DFT results

Task: estimate the r2SCAN+rVV10 result for C4H6AgN3 in Pna21, No. 33.
Answer: distance to the next valence band 0.01 eV